DFT results

c-[C(CCH)CHCH(O)CHCH]* + O* → c-[C(CC)CHCH(O)CHCH]* + OH* on Ru(10-11) was studied in harmonic transition-state theory on rev-vdW-DF2 (remark: this method missed its lab check on barriers), where its base-10 logarithm of the per-site forward rate constant in s⁻¹ at 200 °C and unit coverages equals -3.4, its base-10 logarithm of the per-site forward rate constant in s⁻¹ at 300 °C and unit coverages equals -0.5, its base-10 logarithm of the per-site forward rate constant in s⁻¹ at 400 °C and unit coverages equals 1.6 and its log10 of the reverse rate coefficient in s⁻¹ per surface site at 300 °C, for unit coverages of the reacting species equals 3.5. zinc blende AlN with Mg on 12.5% of the cation sites and Zr on 12.5% of the cation sites (stress-free, one quasi-random Al36Mg6Zr6N48 cell) was studied in DFT-r2SCAN (remark: not checked against measurements), where its E − E_wz equals 55.6 meV per formula unit. Within B3LYP-D4/C-PCM with no outer waters, [TiCl2(H2O)4]2+ in water (octahedral, S = 0) is found to have a r(O–H) for the most positive H of 0.975 angstrom, a zero point energy E_ZP of 268.5 kJ mol⁻¹ and a coordination number of Ti of 6. Within rev-vdW-DF2//r²SCAN+rVV10, the reaction Ti* + 4 F* + 2 SiCl4(g) → Ti vacancy + TiF2Cl2(g) + 2 SiFCl3(g) at a top Ti atom (originally bonded to 4 O and 2 F) on fluorinated anatase TiO2(101) surface bearing 10.3 F per nm² (1.16 nm² supercell) (remark: r2SCAN+rVV10 missed its lab check on which materials etch) is found to have an overall reaction energy per removed atom of 2.38 eV.